First-principles data

[PBEsol ΔSCF on r2SCAN+rVV10 geometries] clean (101) face of TiO₂ in the anatase structure, surface Ti atom (bonded to 5 O, and to C of the adsorbate; 0.8 Å below the adsorbate-free surface's top heavy atom) beside intact adsorbed CO, at a coverage of 0.86/nm² (remark: less sure for a transition metal in a compound): core-level Ti 2p3/2 binding-energy shift (relative to the substrate's own line) = -0.02 eV
[PBEsol ΔSCF on r2SCAN+rVV10 geometries] bare TiN (100) substrate, surface Ti atom (bonded to 5 N, and to Cl and Ti of the adsorbate; level with the adsorbate-free surface's top heavy atom) beside the adsorbed product of the step TiCl4 → TiCl3* + Cl*, at a coverage of 0.86/nm² (remark: its lab check passed, but had no case like this; not fully relaxed in its magnetic state; the product may have lower forms): core-level Ti 2p3/2 binding-energy shift (relative to the substrate's own line) = -0.08 eV